Simulation summary

Within rVV10, InBiS (#12) (remark: doubtful: the gap is so narrow that the bands may be inverted) is found to have a harmonic mean of the directional hole effective masses of 0.199 m_e.
The (001) face of Al2VO5 (#63) (14.3 Å thick film) was studied in DFT-PBEsol, where its specific surface energy equals 1.0 J m-2.
Within DFT-HSE06, a neutral zinc monovacancy in Au5Ag4Zn4 (#2) (26-atom host supercell, chemical potentials taken from the elemental phases) (remark: doubtful: it includes the strain energy of another functional's geometry) is found to have a defect formation energy of 0.8 eV.
The (100) face of ZrNiSi (#44) (3.9 Å thick film) was studied in MS1 (remark: doubtful: it includes the strain energy of another functional's geometry), where its specific surface energy equals 2.2 J m-2.
Within rVV10, the (110) face of B1 strontium sulphide (8.4 Å thick film) (remark: doubtful: it includes the strain energy of another functional's geometry) is found to have a specific surface energy of 1.0 J m-2.
Ti5V3N2 (I4/mmm) was studied in WC (remark: doubtful: it includes the strain energy of another functional's geometry), where its formation energy equals -0.8 eV atom⁻¹.
Within r2SCAN+rVV10, Pb substituting for Ga in Zn3GaO4 (I-42m) (1 in 4) is found to have a ΔE_sub of 1.4 eV.
The (100) face of Ba2SbSnP (#11) (14.7 Å thick film) was studied in DFT (LDA), where its electron affinity χ equals 2.6 eV.
Zirconium incorporated on the gold sublattice in AuCu (#221) (1 out of 16) was studied in BEEF-vdW, where its density of states N(E) averaged over approximately E_F ± 0.4 eV equals 0.323 states/eV per atom.
The (0001) face of Co2GaGe2 (#164) (9.4 Å thick film) was studied in rMS-RPBEl, where its calculated band gap equals 0.0 eV.
The (111) face of CuSn2 (#225) (7.4 Å thick film) was studied in DFT-r2SCAN, where its specific surface energy equals 0.4 J m-2.
Within DFT-HSE06, RbSnTe2S (#2) is found to have a formation energy of -0.6 eV atom⁻¹.
Within SCAN+rVV10, Y2GaSi2 (#71) (remark: doubtful: it includes the strain energy of another functional's geometry) is found to have a formation energy of -0.8 eV atom⁻¹.
The (110) face of Heusler HfNi2Sn (8.8 Å thick film) was studied in DFT-HSE06, where its work function equals 4.2 eV.
Within DFT (LDA), Rh substituting for Ru in Na4RuH6 (R-3c) (1 in 4) (remark: doubtful: it includes the strain energy of another functional's geometry) is found to have a ΔE_sub of 0.3 eV.
Within DFT-r2SCAN, Pt5Ag (#65) is found to have a cell volume per atom of 16 Å³ per atom.